Computed values

beta-silicon nitride (P6_3/m), complex of carbon incorporated on the silicon sublattice and titanium incorporated on the silicon sublattice, charge +1, C1 symmetry, local vibrational mode: the highest of 2, mainly a stretch of N-C | r²SCAN | harmonic vibrational wavenumber 1306 cm-1 | ω_harm (¹²C → ¹³C at the defect's C) 1274 cm-1 | harmonic LVM frequency for ¹⁵N instead of ¹⁴N at one nitrogen located 1.36 Å from the defect carbon 1296 cm-1
reaction in which H2O2 in water oxidizes the germanium–silicon bond of the SiGe model cluster Ge(SiH3)3-SiH3, one-step oxidation, [etchant] = 1 M, 3 extra explicit H2O | r2SCAN-D4/SMD//B3LYP-D4 (remark: this method missed its lab check; ωB97M-V's barriers for Ge and SiGe are far above those from measured etch rates) | Gibbs free energy barrier at 25 °C (largest rise from the reactants or any preceding minimum) 94.2 kJ/mol | common logarithm of the transition-state theory (TST) rate per bond per second in 1 molar etchant at 25 °C -3.7
single La atom inserted into the a-Si:H network at 10 at.% H, net charge +3, mean of per-cell minimum-energy sites | r²SCAN (remark: this method missed its lab check; a learned potential made the glass) | distance from La to its nearest neighbor 2.60 angstrom
N adatom on a freestanding 2H-MoSe2 monolayer | HSE06 (remark: the same atoms are lower as another defect; such values missed their lab check) | (0/+) charge transition level above the VBM 0.12 eV | (0/+) charge transition level below the CBM 1.85 eV | ε(+1/0) vs. vacuum -5.60 eV | (-/0) charge transition level above the VBM 1.58 eV | (-/0) charge transition level below the CBM 0.40 eV | ε(0/-1) vs. vacuum -4.15 eV
vacancy-compensated Tm-doped Hf0.5Zr0.5O2 (monoclinic, P21/c) with 18.8% Tm on cation sites and 4.69% vacancies on O sites, fully relaxed, single Hf13Zr13Tm6O61 SQS | PBEsol (remark: not checked against measurements) | smallest pseudocubic lattice constant 5.177 angstrom | bpc (apc ≤ bpc ≤ cpc) 5.204 angstrom | max(apc, bpc, cpc) 5.320 angstrom
amorphous SiO2 with 4.1 OH per nm², reaction [C2H3O2]* + MoF6 → F* + [C2H3O2]MoF5 at a full inhibitor layer of acetic acid (bound by AcOH + OH* → C2H3O2* + H2O; 3.4 per nm²), 1.45 nm² cell, gas at 10 Pa | transition-state theory on optB88-vdW//r2SCAN+rVV10 (remark: not checked against measurements; an unconfirmed saddle; one patch of a glass that a learned potential made; the slab has a lower form; with estimated vibrations) | Arrhenius activation energy of the reaction from the adsorbed state at 400 °C 1.31 eV | log k (base 10, k in s⁻¹) for the surface reaction from the adsorbed state at 400 °C 3.4 | log10(k_−1/s⁻¹) for the reverse step at 400 °C 0.3 | log10 of the probability of reaction per gas-surface collision at 400 °C -12.4
h-boron nitride (P6_3/mmc), complex of a vacant boron site and the hydrogen interstitial, at the measured lattice, charge -1, C2v symmetry, local vibrational mode: the only one, mainly a stretch of N-H | r²SCAN | Δω_harm (H→D at the defect) -868.7 cm-1 | ν(H)/ν(D) (harmonic, H → D at the defect) 1.364 | harmonic wavenumber shift Δν for ¹⁵N-for-¹⁴N substitution at one nitrogen atom 1.02 Å from the defect's hydrogen -7.4 cm-1
amorphous In-Ga-Zn-O (In:Ga:Zn = 1:3:2), Zn atom (bonded to 5 O; to 4 O without the defect; 3.46 Å from the defect) at an O vacancy (charge +2; the missing O was bonded to 3 Ga; nearest metals Ga at 1.7 Å, Ga at 1.9 Å, Zn at 3.1 Å, Zn at 3.3 Å and Ga at 3.4 Å) | LAK on r2SCAN geometries (remark: such values missed their lab check; a learned potential made the glass; includes a lasting rearrangement of the glass) | ⁶⁷Zn quadrupolar coupling constant C_Q -19.3 MHz
*SiI4 → *SiI3 + *I on C54-TiSi2(111) (Si-terminated) | harmonic transition-state theory on rev-vdW-DF2 (remark: this method missed its lab check on barriers; the saddle is mainly another motion than the bond's breaking) | lg(k_fwd/s⁻¹) at 200 °C 12.0 | lg(k_fwd/s⁻¹) at 300 °C 12.1 | lg(k_fwd/s⁻¹) at 400 °C 12.2 | log10 of the reverse rate constant in s⁻¹ at 300 °C, per site at unit coverages 0.3 | base-10 logarithm of the reactive sticking coefficient at 300 °C 0.0
the gas-phase dissociative electron attachment e⁻ + Hf(MeCp)(NMe2)2 → Hf(MeCp)(NMe2)⁻ + NMe2 | ωB97M-V//ωB97X-D3(BJ) (remark: not checked against measurements) | thermochemical threshold at 0 K 3.62 eV
the aqueous conversion of [Sb(H2SiO4)(OH)2(H2O)]⁻ (seesaw, singlet, ligand bound by 1 O, protonated at O ×2) to [Sb(H3SiO4)(OH)3]⁻ (seesaw, singlet, ligand bound by 1 O, protonated at O ×3), balanced by liquid water; ligand, in any protonation state: silicate | ωB97M-V/SMD//B3LYP-D4 with 12 explicit outer waters and a learned potential's vibrations (remark: not checked against measurements; unsure by about 10 kJ/mol) | ΔG°(25 °C) 3.0 kJ/mol
B-niobia, yttrium incorporated on the niobium sublattice | r²SCAN (remark: this charge state isn't settled) | distance between Y and its nearest neighbor O in the 0 charge state 2.15 angstrom | off-centre displacement of the Y atom at charge 0 0.06 angstrom | distance between Y and its nearest neighbor O in the -2 charge state 2.11 angstrom | off-centre displacement of the Y atom at charge -2 0.08 angstrom
MoH(cyclo[CCHCHCHCH])(CO)3 adsorbed on Mo(110) | rev-vdW-DF2 (remark: some starts fell apart, so it may be short-lived) | shortest Mo-Mo bond length at the adsorbate/surface interface 2.55 angstrom | shortest adsorbate-to-substrate C–Mo bond distance 2.17 angstrom | shortest adsorbate-to-substrate O–Mo bond distance 2.08 angstrom | shortest adsorbate-to-substrate H–Mo bond distance 1.91 angstrom | longest Mo–C bond in the adsorbed species 2.24 angstrom | longest carbon-carbon bond length in the adsorbate 1.48 angstrom
the aqueous conversion of [Ag(NH2OH)(H2O)3]⁺ (roughly seesaw, singlet, ligand bound by 1 amine N, protonated at O on N) to [Ag(NH2OH)(H2O)]⁺ (linear, singlet, ligand bound by 1 amine N, protonated at O on N), balanced by liquid water; ligand, in any protonation state: hydroxylamine | LC-ωPBE-D3(BJ)/SMD//B3LYP-D4 with no outer waters (remark: not checked against measurements) | ΔG°(25 °C) -9.5 kJ/mol
a-InGaZnO4 obtained at a quenching rate of 3 K ps⁻¹, O atom (bonded to 2 In and 1 Ga; 3.69 Å from the defect) at interstitial H (charge +1; as a hydroxyl; nearest metals Zn at 2.4 Å, Zn at 2.4 Å, In at 2.6 Å, Zn at 2.7 Å and In at 2.9 Å) | LAK on r2SCAN geometries (remark: such values missed their lab check; a learned potential made the glass) | ¹⁷O quadrupolar coupling constant C_Q 3.68 MHz
amorphous InGaO_x (In/Ga = 1/1), O atom (bonded to 3 Ga; 3.75 Å from the defect) at interstitial H (charge -1; as a hydroxyl; nearest metals Ga at 2.4 Å, Ga at 2.5 Å, Ga at 2.5 Å, Ga at 2.8 Å and In at 2.9 Å) | r²SCAN (remark: such values missed their lab check; a learned potential made the glass; it may ionize in a larger cell; metals trap two of the electrons, and in HSE06 such forms are almost never as stable as charge +1; includes a lasting rearrangement of the glass) | ¹⁷O quadrupolar coupling constant C_Q 4.65 MHz | EFG asymmetry parameter η 0.42